{"formula": "Ba2SrCu6Ga3", "sg": "No. 12", "xc": "r2SCAN+SOC", "calculated band gap [eV]": 0.00}
{"formula": "CsY2TlSe4", "sg": "No. 187", "case": "[0001] axis strained uniaxially by -1%", "xc": "M06-SX", "calculated band gap [eV]": 2.44}
{"formula": "Sr2PtO4", "sg": "No. 65", "xc": "r²SCAN", "calculated band gap [eV]": 1.22}
{"formula": "cubic Laves phase NaPt2", "xc": "HISS", "calculated band gap [eV]": 0.00}
{"formula": "Y6AlSnC2", "sg": "No. 225", "xc": "WC", "calculated band gap [eV]": 0.00}
{"formula": "ordered Cd0.5Hg0.5S", "sg": "No. 156", "case": "3/3 superlattice", "xc": "r2SCANh", "calculated band gap [eV]": 0.98}
{"formula": "HfPt2B2", "sg": "I4/mmm", "xc": "BEEF-vdW", "calculated band gap [eV]": 0.00}
{"formula": "PbGaAlSe4", "sg": "No. 125", "case": "lattice fixed to that of PbGaAlS4", "xc": "r²SCAN", "calculated band gap [eV]": 1.49}